First-principles data

We ran r²SCAN on O vacancy (V_O) in an MIM stack of monoclinic HfO2(010) with TiN(001) electrodes, 3.7 more O atoms/nm² (in m-HfO2, 4.7 Å from the outermost atomic plane of the electrode at interface 1, coordinated by 3 Hf, 9.4×10¹³ cm⁻²) (remark: one site in one model; includes a wider rearrangement of the stack; not checked against measurements) and found that its formation energy at the electrode's Fermi level (against O2 molecules) is 4.61 eV, its scavenging energy to move this site's O into the electrode (negative if favourable) (on an inner site of the electrode's N, which is pushed towards the interface or into it) is 5.53 eV, its scavenging energy to move this site's O into the electrode (negative if favourable) (in a vacancy of N that the electrode already has) is 0.26 eV and its energy to move this site's O to the nearer interface (negative if favourable) is 2.29 eV.